DFT results

[PBEsol] rhombohedral intermetallic Mg2NiZnSn2 in R3m: volume = 20 Å³/atom
[LDA] Bi2Nb2TeSe7 in Pm: volume = 26 Å³/atom